Task: estimate the r²SCAN ΔSCF result for a Ba atom occupying a Hf lattice site (Ba_Hf) in monoclinic hafnia (P21/c) (charge -2, atom: O with 2 Hf at 1.94 to 2.04 Å and 1 Ba at 2.40 Å, 2.4 Å from the defect) (remark: such values missed their lab check).
Answer: oxygen 1s core-electron binding energy minus its value at the same site in the defect-free lattice -1.09 eV, O 1s XPS chemical shift vs. the mean of all oxygen sites in the defect-free crystal -1.34 eV, initial-state component of the oxygen 1s XPS chemical shift, referenced to the same crystallographic site in the defect-free host -1.08 eV and screening contribution to the O 1s binding-energy shift with respect to the corresponding site in the pristine crystal -0.01 eV

Q: What does r²SCAN give for polar o-ZrO2 with 6.25% of the cations replaced by Sr and 3.12% of the O sites left vacant as compensation ((111)-oriented film at -2% biaxial strain, single Zr30Sr2O62 special quasirandom structure) (remark: not checked against measurements)?
A: The average low-frequency dielectric constant at constant strain is 27.2, the low-frequency dielectric constant along the growth direction at constant strain is 30.4, the tr(ε_∞)/3 is 4.89, the static k value along the long a-axis at fixed strain is 22.2, the static dielectric constant along b at fixed strain is 25.7 and the ε_cc(0) at fixed strain, c being the polar axis is 33.9.

Task: estimate the r²SCAN+rVV10 result for a freestanding Ga2O3 membrane with (-201) faces and 6 cation layers, taken from the β polymorph (C2/m) (2×1 slab with NH3 adsorbed on both sides, 2 per 45 Å² on each, indexed to a 12.2 × 3.0 × 5.8 Å cell) (remark: not checked against measurements).
Answer: separation of cation layers 1 and 2 (layer 1 outermost, mean of the two faces) 1.761 Å, separation of cation layers 2 and 3 (layer 1 outermost, mean of the two faces) 2.896 Å and separation of cation layers 3 and 4 (layer 1 outermost, mean of the two faces) 1.825 Å

Task: estimate the LDA result for wz-GaN:Zn,W with 12.5% Zn and 4.17% W as percentages of all cation sites (cell and ions relaxed to zero stress, single Ga40Zn6W2N48 SQS cell) (remark: not checked against measurements).
Answer: static relative permittivity ε_r normal to c at constant strain 11.11 and clamped static relative permittivity along the c axis 13.00

Task: estimate the r²SCAN+rVV10 on rev-vdW-DF2 geometries result for an ordered monolayer of the phosphonic acid C12H27O3P (R-PO(OH)2 → RPO3H* + ½ H2, R = dodecyl) on Cu(111) (clean surface) (remark: this kind of calculation missed its lab check).
Answer: surface coverage that minimizes the energy per molecule (out of 3.64, 4.55 and 5.21) 3.64 molecules/nm²

Q: What does PBE0-D3(BJ) give for the gas-phase reaction SiH3(NsBu2) → SiH2(NsBu2) + H?
A: The r(Si-H), leaving ligand, reactant geometry is 1.496 Å, the total Mayer-Wiberg bond order to the leaving ligand is 0.89, the inverse compliance constant of the breaking bond is 265 N/m, the Bader charge of the leaving ligand in the reactant is -0.69 e and the electronic dissociation energy to unrelaxed fragments is 369 kJ/mol.

Q: What does r²SCAN+rVV10 give for the reaction O-H* + SiMe3(NMe2) → O-SiMe3* + HNMe2 (first ligand exchange) on hydroxylated monoclinic ZrO2(-111), with 2.3 terminal OH, 2.3 bridging OH and 2.3 H2O per nm² (periodic cell with a 1.33 nm² cross section)?
A: The product bond length r(Si–O) for the newly formed bond is 1.68 Å.

Task: estimate the r²SCAN result for an O atom (bonded to 1 In, 2 Ga and 1 Zn at 1.87 to 2.49 Å) in amorphous InGaZnO4 (defect-free, quenched sample 3) (remark: such values missed their lab check; a learned potential made the glass; the sign means little, as η is near 1).
Answer: C_Q(¹⁷O) 3.11 MHz and quadrupolar asymmetry 0.90

Q: What does CCSD(T)//ωB97X-D3(BJ) give for dissociative ionization of gaseous Ru(CO)2(NH3) by electron impact to give Ru(CO)(NH3) + CO⁺ + 2 e⁻ (remark: not checked against measurements)?
A: The reaction threshold energy from thermochemistry at 0 K is 16.12 eV.

Task: estimate the transition-state theory on rev-vdW-DF2//r²SCAN+rVV10 result for the reaction [C5H13O2Si]* + Mo(cht)(CO)3 → [C5H13O2Si]Mo(cht)(CO)2* + CO (Mo(cht)(CO)3 = tricarbonyl(cycloheptatriene)molybdenum) at a full inhibitor layer of trimethoxy(propyl)silane (bound by Si(nPr)(OMe)3 + H* → SiC5H13O2* + CH4O; 2.8 per nm²) on amorphous SiO2 with 4.1×10¹⁴ OH/cm² (1.45 nm² supercell, gas pressure 10 Pa) (remark: not checked against measurements; an unconfirmed saddle; one patch of a glass that a learned potential made; the slab has a lower form; with estimated vibrations).
Answer: log10(r_net / s⁻¹) per site at 150 °C, competing reactions neglected -18.7, log10(r_net / s⁻¹) per site at 250 °C, competing reactions neglected -15.4 and log10(r_net / s⁻¹) per site at 350 °C, competing reactions neglected -13.1

Q: What does GGA-PBEsol give for perovskite SrTiO3 with 2 Y for Sr and 1 Sr vacancy in 8 formula units (lowest arrangement found, stress-free, space group Pmm2, pseudocubic axes a ≤ b ≤ c, single domain at 0 K and fixed strain) (remark: the same calculation in r2SCAN+rVV10 missed its lab check; the cell is polar, so this may be a frozen ferroelectric's response; omits the quantum motion that keeps real SrTiO3 non-polar)?
A: The differential permittivity along b averaged over fields from −1 to +1 MV/cm is 78.1, the field-induced polarization along b at 1 MV/cm is 6.83 μC cm⁻² and the b-axis energy storage density (ESD) at 1 MV/cm is 3.31 J/cm³.

Task: estimate the r²SCAN result for a free-standing 0.77 nm diameter [111] nanowire of Au (Fm-3m) (19 atoms per repeat, 300 K, current along the wire) (remark: not checked against measurements; partly reconstructed from the ideal cut).
Answer: ballistic electrical conductance for a chemical potential shift of -0.2 eV 3.07 G₀, ballistic electrical conductance for a chemical potential shift of -0.1 eV 3.25 G₀, ballistic electrical conductance for a chemical potential shift of +0.1 eV 4.00 G₀ and ballistic electrical conductance for a chemical potential shift of +0.2 eV 4.46 G₀

Q: What does r²SCAN give for interstitial W in alpha-Al2O3 (R-3c) (remark: the spin is unsure; a lower state may be missing)?
A: The unpaired-spin count for q = +6 is 0.0, the unpaired-spin count for q = +2 is 2, the unpaired-spin count for q = +1 is 1, the unpaired-spin count for q = 0 is 0.0, the unpaired-spin count for q = -2 is 0.0 and the μ_W in the PAW sphere at defect charge state q = +2 is 1.66 Bohr magnetons.

Task: estimate the ωB97M-V//PBE0-D3(BJ) result for the gas-phase reaction SnMe2(NMe2)2 → SnMe(NMe2)2 + Me.
Answer: bond dissociation energy at 298 K (as an enthalpy) 276.1 kJ/mol, ΔG_r at 298 K and 1 bar 229 kJ/mol, ΔG_r at 500 K and 1 bar 195 kJ/mol and ΔG_r at 700 K and 1 bar 161 kJ/mol

Q: What does rev-vdW-DF2 give for the reaction cyclo[C(CHC)CHCCHCHCH]* + O* → cyclo[C(CHC)CCCHCHCH]* + OH* on Ru(10-11) (remark: not checked against measurements)?
A: The reaction energy for separately adsorbed reactants and products is 0.41 eV.

Task: estimate the r²SCAN+rVV10 result for bare Pd(111) following hydrogen adsorption, 3.8 × 10¹⁴ cm⁻² H added (lateral cell area of 0.79 nm²) (remark: its electronic state is in doubt; r2SCAN+rVV10's magnetism here may be an artefact).
Answer: ⟨Q_Bader⟩ for added H bound to 3 Pd at an fcc site -0.11 e and avg. H-Pd bond length (fcc hollow, added H bonded to 3 Pd) 1.795 Å

Q: What does r²SCAN give for Al in solid solution in cobalt disilicide (Fm-3m) (chemical potentials bounded by the elemental phases or spontaneous vacancy formation, competing compounds not considered) (remark: not checked against measurements)?
A: The activation energy for interstitial diffusion at equilibrium under Co-rich conditions, referenced to the most stable site is 4.32 eV and the activation energy for interstitial diffusion at equilibrium under Si-rich conditions, referenced to the most stable site is 3.71 eV.

Q: What does B2GP-PLYP-D3(BJ)//ωB97X-D3(BJ) give for the gas-phase dissociative ionization e⁻ + SnF4(OMe2) → SnF3(OMe2)⁺ + F + 2 e⁻ (remark: not checked against measurements)?
A: The reaction threshold energy from thermochemistry at 0 K is 12.41 eV.

Task: estimate the r²SCAN+rVV10 result for one Ne atom in a-SiOCN containing 11 at.% H (Si40O40N18C10H14 cell) (bottleneck ring of one model cell (11 Si, 2 C, 2 N, 7 O), center-to-nearest-atom distance 2.25 Å in the undisturbed glass, minimum contact distance 2.30 Å (Ne···H)) (remark: the glass is a bond-switching model; the top is approximate, as no saddle converged).
Answer: length of the activated jump 4.5 Å, largest net atomic displacement in the glass network on barrier crossing 0.0 Å, E_m of that single hop from its higher-energy site (coarser settings) 0.08 eV and E_m of that single hop from its lower-energy site (coarser settings) 0.08 eV

Task: estimate the ωB97M-V/SMD//B3LYP-D4 result for the third transition state for Si–N bond cleavage by aqueous OH⁻ in the silicon nitride cluster model Si(NH2)2F-NHSiH3 (4 further explicit waters, etchant at 1 mol/L, associative path; at this point: Si-N breaks and H transfer).
Answer: Si-N WBO (bond to leaving group) 0.20, IAO charge on the central Si atom 1.83 e and leaving N atom charge (IAO) -0.98 e

Q: What does DD-PBE0 on HSE06 geometries give for interstitial Ni in 4H-SiC (P63mc) (4H polytype, charge +2, spin 1, about C3v symmetry, nucleus: Si with 4 C at 1.87 to 1.91 Å, 3.97 Å from the atom with the most spin, mean of 3 alike)?
A: The Voronoi spin population of the atom is 0.025 electrons.

Task: estimate the r²SCAN+rVV10 with PBEsol's Born charges and ε∞ result for GdScO3 perovskite (epitaxial (001) film at +2% misfit strain, P21/m symmetry, a_pc ≤ b_pc, single-domain state at 0 K, strain held fixed) (remark: not checked against measurements).
Answer: out-of-plane differential permittivity averaged over fields from −1 to +1 MV/cm 21.8, P(1 MV/cm) − P(0) along the film normal 1.85 μC cm⁻² and electrostatic energy density stored at 1 MV/cm along the film normal 0.93 J/cm³

Task: estimate the r²SCAN with HSE06 band edges result for As in an interstitial position (As_i) in zinc-blende aluminium phosphide (under the most favourable growth conditions for the dopant, Δμ_As = 0 eV relative to the elemental phase) (remark: a lower state may be missing; an unsure finite-size correction; not checked against measurements).
Answer: E_form at the VBM (q = +5) 2.69 eV and E_form at the VBM (q = +4) 2.08 eV

Task: estimate the r²SCAN+rVV10 result for the reaction C6H9* + H2 → hexyne + H* at a full inhibitor layer of 3-hexyne (bound by hexyne → C6H9* + ½ H2; 2.8 per nm²) on clean (100) surface of TiN (lateral cell area: 1.78 nm²).
Answer: d_TS(H–C) of the bond formed in the reaction 1.35 Å, H-H distance at the transition state, for a bond that the reaction breaks 1.01 Å, C-Ti interatomic distance at the TS geometry (min. of 3 bonds broken in the reaction) 2.42 Å, longest of the 3 scissile C–Ti bond lengths in the TS geometry 3.82 Å, lower bound on the imaginary frequency of the transition state 743 cm⁻¹ and ZPE correction to the transition-state energy, relative to the separated reactants 0.08 eV